DFT results

rev-vdW-DF2 predicts that an isolated sheet of GeSb<sub>2</sub>Se<sub>2</sub>Te<sub>2</sub> (ε<sub>biax</sub> = +3.6% in plane) (remark: doubtful) has an ionization energy of 6.13 eV. PBEsol predicts that aluminum orthophosphate (AlPO<sub>4</sub>) in I-4 has a conduction-band effective mass of 0.57 m_e. PBE+U predicts that MnCrSnO<sub>4</sub> in P2<sub>1</sub>2<sub>1</sub>2<sub>1</sub> has an average volume per atom of 13.6 Å³ per atom. MACE-MPA-0 (machine-learned potential) predicts that SnCs<sub>4</sub>TeS<sub>3</sub> in Cc has a maximum phonon frequency at Γ (simulation cell) of 301.6 cm⁻¹ and an energy per atom referenced to the R3m atomic arrangement of -6.783 meV/atom. SevenNet-l3i5 (machine-learned potential) predicts that C1b PtMnSb has a longitudinal wave speed c<sub>L</sub> in a polycrystal of 3.655 km s⁻¹, a polycrystalline shear wave velocity of 1.442 km s⁻¹ and a Debye temperature (elastic) of 178.7 K. r2SCAN predicts that Ag5NBr2 in R-3m has a N(E) within ~0.2 eV of E<sub>F</sub> of 0.183 states/eV per atom. PBE predicts that GeSiO4 in Fmmm (at 3 GPa) has a unit-cell parameter a of 5.447 Å, a cell length b of 12.85 Å, a c-axis length of 13.45 Å, a ρ<sub>calc</sub> of 2.325 g/cc, a nearest-neighbor distance averaged over all atoms of 1.655 Å and a shortest O nearest-neighbour distance of 1.622 Å. PBE gives rutile-type silicon dioxide (sheared by +2.25% between the [001] and [110] axes) (remark: doubtful: the differences between the cells may be largely numerical noise or rounding) a hole eff. mass (directional harmonic avg.) of 1.281 m_e. HSEsol gives GeAs2S2Te2 in Cm a computed direct band gap of 0.340 eV. PBE predicts that AlGa<sub>2</sub>InO<sub>6</sub> in R3 (ordered R3 structure with 50% unlike-atom pairs) has an average volume per atom of 10.4 Å³ per atom. LDA+SOC gives a sheet of LuTe3 (remark: doubtful) a N(E) within ~0.2 eV of E<sub>F</sub> of 0.289 states/eV per atom. r²SCAN+rVV10 predicts that W2NbCrN4 in P3m1 has an average volume per atom of 9.7 Å³ per atom.